Calculated properties

Task: estimate the r²SCAN+rVV10 result for Bi$_{4}$O$_{5}$Se in C2/m.
Answer: total magnetic moment per atom 0.00 μB per atom

Task: estimate the r²SCAN+U result for FeMg$_{2}$O$_{3}$ in C2/m (remark: the magnetic order is undecided).
Answer: total magnetic moment per atom 0.67 μB per atom